First-principles data

LDA predicts that alpha-lithium aluminate (biaxial ε∥ = -0.5%, (11-20) plane) has an ε(0) of 10.5. PBEsol predicts that chalcopyrite beryllium silicon nitride (under uniaxial strain of +1.6% in the [001] direction, other dimensions fixed) has an ε(0) of 8.7. PBEsol gives HgSO4 [F-43m] an ε(0) of 5.8. PBE gives CsKPdBr4 [Pmmm] an ε(0) of 5.9. PBE gives rutile-type ZrO2 [P42/mnm] (+2.4% biaxial strain in the (100) plane) an ε(0) of 52.6. As measured, ZrO2 (phase not stated) has a static permittivity of 25 (gate dielectric). PBEsol predicts that GaAlB2N4 [Cm] (+3% uniaxial strain along [001]) has an ε(0) of 10.8. PBEsol predicts that spinel magnesium orthosilicate (-2.4% axial strain in the [110] direction) has an ε(0) of 7.6. In the lab, unstrained Mg2SiO4 (olivine, Pnma) shows a static permittivity of 6. PBE gives TiSiC2 [P3m1] (biaxial ε∥ = -2%, (0001) plane) (remark: doubtful) an ε(0) of 23.2. PBEsol gives ordered Hf0.5Zr0.5O2 [Cmmm] an ε(0) of 30.3. When Hf0.5Zr0.5O2 (alloy) is measured, the static permittivity is 61 (10 nm film, 1 kHz, zero bias, oxygen-deficient (0.1 s ozone dose), mixed orthorhombic/tetragonal, small-signal capacitance). r²SCAN predicts that hafnium carbide (HfC) [P63mc] (biaxial ε∥ = -1.5%, (0001) plane) (remark: doubtful) has an ε(0) of 18.0. PBE gives hexagonal lanthanum oxide (biaxial ε∥ = +1%, (0001) plane) an ε(0) of 32.7. Measurements on unstrained La2O3 (hexagonal, P-3m1) find a static permittivity of 30. PBEsol gives copper diphosphide (CuP2) [P21/c] (+0.8% axial strain in the [010] direction) (remark: doubtful) an ε(0) of 17.8. r²SCAN predicts that beta-silicon nitride [P63/m] (biaxial ε∥ = -2.4%, (0001) plane) has an ε(0) of 7.7. In experiments on unstrained Si3N4 (P63/m), the static permittivity is 7.9 (ceramic, hot-pressed, at 10 GHz). PBEsol gives AlNO4 [P3221] an ε(0) of 7.9. PBEsol gives SnSiC2 [P-4m2] (on the lattice of GeSiC2) an ε(0) of 11.1. PBE gives ordered Mg0.25Zn0.75O [P3m1] (biaxial ε∥ = -1.2%, (0001) plane) (remark: doubtful) an ε(0) of 8.8.